At the GGA-PBEsol level, MnS (I-4m2) (-2.25% biaxial strain in the (001) plane) shows a magnetization M of 0.00 μB/atom.

According to GGA-PBE, AgRu (P-6m2) has a magnetization M of 0.25 μB/atom.

According to r2SCAN meta-GGA, LiCrSiO4 (Pnma) has a magnetization M of 0.43 μB/atom.

At the r2SCAN meta-GGA level, KMn4SbO7 (Cmc2_1) shows a magnetization M of 0.00 μB/atom.

At the PBE+U level, LiCo2VO6 (C2/m) shows a magnetization M of 0.00 μB/atom.

According to GGA-PBEsol, Cu2Co2AsSb (P4mm) (+1.5% uniaxial strain along [110], other dimensions held) has a magnetization M of 0.02 μB/atom.

At the GGA-PBEsol level, Ti3Nb2Cr3N8 (Pm) (+2.4% biaxial strain in the (010) plane) shows a magnetization M of 0.40 μB/atom.

At the DFT-LDA level, Ti3Co3Ge2Si (P-62m) shows a magnetization M of 0.00 μB/atom.

At the GGA-PBEsol level, B2 FeCo shows a magnetization M of 2.27 μB/atom. In experiments on it, the saturation moment per atom is 2.5 μB (ordered CsCl type, 298 K, atomically ordered, approximate value).

According to revPBE, ZrMoTi2O8 (C222) has a magnetization M of 0.16 μB/atom.

At the GGA-PBE level, CoAu2Ag (Pmm2) shows a magnetization M of 0.44 μB/atom.

At the GGA-PBE level, AgMn2InTe4 (I-42m) shows a magnetization M of 0.00 μB/atom.

According to PBE+U, K2Mn2O3 (P2_1/c) has a magnetization M of 0.00 μB/atom.

At the DFT-LDA level, KMnBi (P4/nmm) shows a magnetization M of 0.00 μB/atom.

At the PBE+U level, MnRu2O4 (I4_1/amd) shows a magnetization M of 0.54 μB/atom.

According to RPBE, filled skutterudite SrFe4Sb12 has a magnetization M of 0.11 μB/atom.